DFT results

[r²SCAN with HSE06 band edges] Cu2GeHgS2Se2 [#5], F-for-Se substitution (FSe), in the growth limit that most favours this defect: formation energy for E_F in the middle of the band gap = 0.84 eV
[r²SCAN with HSE06 band edges] AgAl2CuO4 [#187], antisite Ag on the Cu sublattice (AgCu), in the growth limit that most favours this defect: formation energy for E_F in the middle of the band gap = 0.21 eV
[r²SCAN+rVV10 with HSE06 band edges] ordered Cd0.5Zn0.5Te [#160], Li-for-Zn substitution (LiZn), in the growth limit that most favours this defect: formation energy for E_F in the middle of the band gap = -0.09 eV
[r²SCAN+rVV10 with HSE06 band edges] In2TeSe4 [I4/m], As on Te's site, in the growth that favours it most: formation energy for E_F in the middle of the band gap = 1.05 eV
[r²SCAN with HSE06 band edges] CaO3Sn [#148], vacant Ca site (VCa), in the growth limit that most favours this defect: formation energy for E_F in the middle of the band gap = 2.62 eV
[r²SCAN with HSE06 band edges] BBaFO3Zn [#174], K-for-Ba substitution (KBa), in the growth limit that most favours this defect (remark: further charges may be stable): formation energy for E_F in the middle of the band gap = 0.04 eV
[r²SCAN with HSE06 band edges] FMoO4Tm [#12], antisite Mo on the Tm sublattice (MoTm), in the growth limit that most favours this defect (remark: further charges may be stable): formation energy for E_F in the middle of the band gap = 1.22 eV
[r²SCAN+rVV10 with HSE06 band edges] AsS2Sb2 [#12], interstitial H atom (H(i)), in the growth limit that most favours this defect: formation energy for E_F in the middle of the band gap = 1.22 eV
[r²SCAN with HSE06 band edges] BaLa2O5Zn [#140], vacant La site (VLa), in the growth limit that most favours this defect (remark: further charges may be stable): formation energy for E_F in the middle of the band gap = 0.07 eV
[r²SCAN+rVV10 with HSE06 band edges] CdCl3Rb [#62], Cd self-interstitial (Cd(i)), in the growth limit that most favours this defect (remark: further charges may be stable): formation energy for E_F in the middle of the band gap = 0.83 eV
[r²SCAN with HSE06 band edges] beta-La2O6W [#19], Zr-for-La substitution (ZrLa), lattice site 4a (0.07 0.08 0.92), growth environment most favourable for its incorporation (remark: further charges may be stable): formation energy for E_F in the middle of the band gap = -0.30 eV
[r²SCAN+rVV10 with HSE06 band edges] δ-GaSe, As-for-Se substitution (AsSe), 2b position, (x, y, z) = (1/3, 2/3, 0.61), growth chemical potentials giving the defect its lowest E_form: formation energy for E_F in the middle of the band gap = 0.47 eV
[r²SCAN with HSE06 band edges] CuNaS3Ti [#62], N-for-S substitution (NS), 4c site at fractional coordinates (0.09, 0.25, 0.57), growth optimized for forming this defect: formation energy for E_F in the middle of the band gap = 1.30 eV
[r²SCAN with HSE06 band edges] LiMg4Os2H13 [P63/mmc], Mg on Os's site, in equilibrium with the phases into which the crystal would decompose: formation energy for E_F in the middle of the band gap = 2.84 eV
[r²SCAN with HSE06 band edges] BeSe4Zn3 [#121], Li-for-Be substitution (LiBe), in the growth limit that most favours this defect: formation energy for E_F in the middle of the band gap = -0.13 eV
[r²SCAN with HSE06 band edges] BaP8 [P-1], Si on P's site, site 2i at 0.1 0.73 0.96, in the growth that favours it most: formation energy for E_F in the middle of the band gap = 1.02 eV
[r²SCAN with HSE06 band edges] Dy3CuGeSe7 [P63], N on Se's site, site 6c at 0.09 0.57 0.75, in the growth that favours it most (remark: further charges may be stable): formation energy for E_F in the middle of the band gap = 2.25 eV
[r²SCAN with HSE06 band edges] 21R-CSi [#160], interstitial Li atom (Li(i)), in the growth limit that most favours this defect: formation energy for E_F in the middle of the band gap = 1.25 eV
[r²SCAN with HSE06 band edges] MgO, interstitial Zn atom (Zn(i)), in the growth limit that most favours this defect (remark: further charges may be stable): formation energy for E_F in the middle of the band gap = 7.25 eV
[r²SCAN with HSE06 band edges] As4Ca3Ge2 [#14], Se-for-As substitution (SeAs), Wyck. 4e, frac. coords 0.0 0.56 0.75, defect's lowest-energy growth limit (remark: further charges may be stable): formation energy for E_F in the middle of the band gap = 0.91 eV
[r²SCAN with HSE06 band edges] AlF5Sr [#14], S-for-F substitution (SF), Wyck. 4e, frac. coords 0.22 0.61 0.85, defect's lowest-energy growth limit (remark: further charges may be stable): formation energy for E_F in the middle of the band gap = 2.76 eV
[r²SCAN with HSE06 band edges] S2TeZn3 [#9], Ce-for-Zn substitution (CeZn), lattice site 4a (0.04 0.24 0.5), growth environment most favourable for its incorporation (remark: further charges may be stable): formation energy for E_F in the middle of the band gap = 1.11 eV
[r²SCAN with HSE06 band edges] H3NNaO3P [#173], Mg-for-Na substitution (MgNa), chemical potentials set by the host's decomposition products (remark: further charges may be stable): formation energy for E_F in the middle of the band gap = 0.86 eV
[r²SCAN+rVV10 with HSE06 band edges] BiI3 [P-31m], interstitial Li, in equilibrium with the phases into which the crystal would decompose (remark: further charges may be stable): formation energy for E_F in the middle of the band gap = -0.05 eV
[r²SCAN with HSE06 band edges] CaInF5 [C2/c], Sm on Ca's site, in the growth that favours it most: formation energy for E_F in the middle of the band gap = -1.19 eV
[r²SCAN+rVV10 with HSE06 band edges] ordered Cd0.75Zn0.25Se [#215], Li-for-Cd substitution (LiCd), in the growth limit that most favours this defect (remark: further charges may be stable): formation energy for E_F in the middle of the band gap = 0.31 eV
[r²SCAN with HSE06 band edges] InPSZn [#160], Mg-for-In substitution (MgIn), in the growth limit that most favours this defect: formation energy for E_F in the middle of the band gap = 0.85 eV
[r²SCAN with HSE06 band edges] ordered inverse spinel O4SnZn2 [#91], vacant O site (VO), defect on 8d at 0.01, 0.26, 0.76, under the growth conditions where it forms most easily (remark: further charges may be stable): formation energy for E_F in the middle of the band gap = 0.09 eV
[r²SCAN+rVV10 with HSE06 band edges] ordered Hg0.25Cd0.75Te [#215], Fe-for-Cd substitution (FeCd), in the growth limit that most favours this defect: formation energy for E_F in the middle of the band gap = 0.47 eV
[r²SCAN+rVV10 with HSE06 band edges] ScInS3 [Cmc21], V on Sc's site, in the growth that favours it most: formation energy for E_F in the middle of the band gap = 0.45 eV
[r²SCAN with HSE06 band edges] ordered Cd0.5Zn0.5S [#26], antisite Cd on the Zn sublattice (CdZn), in the growth limit that most favours this defect: formation energy for E_F in the middle of the band gap = 0.06 eV
[r²SCAN with HSE06 band edges] SrMgNiH4 [P213], Sr vacancy, in equilibrium with the phases into which the crystal would decompose: formation energy for E_F in the middle of the band gap = 2.67 eV